Simulation summary

With r²SCAN, we obtain for Cr2TcS4 (C2/m) a volume per atom of 16 Å3/atom.

With r²SCAN, we obtain for tetragonal AlFe8 (I4/mmm) a volume per atom of 12 Å3/atom.